r2SCAN+rVV10 gives trigonal La3P2 (P-3m1, No. 164) a CIELAB lightness of 58, a CIE 1976 a* coordinate of -5, a b* of -11 and a CIE 1976 a,b chroma of 12.